First-principles data

| Crystal | Case | Functional | Remark | Quadrupole coupling constant C_Q of ¹¹⁵In [MHz] |
|---|---|---|---|---|
| melt-quenched amorphous InGaZnO4 (quench rate 270 K/ps) | In atom (bonded to 5 O; 2.66 Å from the defect) at interstitial H (charge +1; as a hydroxyl; nearest metals Zn at 2.5 Å, Zn at 2.5 Å, In at 2.7 Å, Ga at 3.0 Å and Ga at 3.0 Å) | HSE06 on r²SCAN geometries | such values missed their lab check, which had only other elements; a learned potential made the glass | 199 |